Computed values

According to GGA-PBEsol, CuNa₂LiO₂ (I4/mmm, #139) has a lowest zone-centre optic mode frequency (negative when imaginary) of 159.2 1/cm, an average ε_∞ of 3.946, a directionally averaged long-wavelength refractive index of 1.986 and a birefringence Δn (n_e − n_o) of 0.166.
At the optB88-vdW level, Al₃CoSc₃Ge₂ (P6̄2m, #189) shows a calculated band gap E_g of 0.00 eV.
According to rMS-RPBEl, Al₂InN₃ (P3̄m1, #164) (uniaxial [11̄00] strain of +2%) has a calculated minimum direct energy gap of 2.753 eV.
At the GGA-PBEsol level, V8Rh (I4/mmm) (+1.2% uniaxial strain along [001]) (remark: without LO-TO splitting) shows a top zone-centre optical mode of 329 1/cm.
According to GGA-PBEsol, strontiofluorite (SrF₂) (relaxed from Pnma) (remark: doubtful: a label or description may not fit the structure that was computed) has a ΔE vs. fluorite phase of -0.04 meV atom⁻¹.
According to GGA-PBEsol, CsAcSeTe (R3m) (-0.8% uniaxial strain along [0001]) has a lowest zone-centre optic mode frequency (negative when imaginary) of 49.30 1/cm.
According to rev-vdW-DF2, PtCl3I (C2/m) has a volume per atom of 25.3 A^3/atom.
According to LDA, AgMoHf₂ (Fm3̄m, #225) has a C44 of 73.45 GPa, a polycrystalline Poisson's ratio ν (Hill average) of 0.344, a polycrystalline longitudinal sound velocity of 4.348 km s⁻¹, a transverse sound velocity v_t of the polycrystalline aggregate of 2.122 km s⁻¹ and a Debye temperature from elastic constants of 272.5 K.
At the N12 level, NaBaSeF (P4/nmm) (on the lattice of NaBaTeF) shows a lowest zone-centre optic mode frequency (negative when imaginary) of 15.76 1/cm, an average ε_∞ of 4.023, a directionally averaged long-wavelength refractive index of 2.006 and a birefringence Δn (n_e − n_o) of -0.114.
At the LDA level, AuCs₅S₂Se (P4/mmm, #123) shows an electron band mass of 0.43 mₑ.
According to r²SCAN, Ga₂CdPt₂ (P3̄m1, #164) has a DOS within ~0.2 eV of E_F of 0.333 states/eV per atom.
At the PET-OMat-S (machine-learned potential) level, L21 AlCo₂Cr ((001) biaxial strain, ε = +1%) shows an elastic strain energy of 1.742 meV atom⁻¹ and a half-trace of the in-plane stress tensor (compression negative) of 2.443 GPa.
At the r²SCAN level, Cu₂SrSiS₃Se (P1, #1) shows a lowest zone-centre optic mode frequency (negative when imaginary) of 45.47 1/cm, an average ε_∞ of 5.981 and a directionally averaged long-wavelength refractive index of 2.446.
At the RS-DDH level, Al₃BN₄ (P4̄3m, #215) (at p = 1.5 GPa) shows a calculated minimum direct energy gap of 5.156 eV.
According to HSE, VMnGa (I4mm) has a DOS within ~0.2 eV of E_F of 0.563 states/eV per atom and a mean Fermi speed of 4.143 10⁵ m/s.
At the GGA-PBEsol level, ZnCrNb₂ (P4/mmm, #123) (using the Nb₂MoZn cell parameters) shows a DOS within ~0.2 eV of E_F of 0.629 states/eV per atom and a mean Fermi speed of 2.881 10⁵ m/s.